First-principles data

Within rev-vdW-DF2//r2SCAN+rVV10, the etch step (*O)SiF3 + *Si-F → *O-*Si + SiF4(g) (SiF4 leaving, with a neighbour's F; once the site has reacted with 2 HF) on amorphous SiO2 slab carrying 4.1 F atoms per nm² of surface (at the Si atom initially coordinated to three F at 1.56, 1.57 and 1.57 Å and one O at 1.60 Å, breaking the 1.60 Å bond, 1.45 nm² supercell) (remark: r2SCAN+rVV10 missed its lab check on barriers; one patch of a glass that a learned potential made; one site of one small amorphous model; the surface is metastable, as it has a lower form) is found to have an Ea of 3.12 eV and an energy barrier for the back reaction from the adsorbed product complex of 1.20 eV.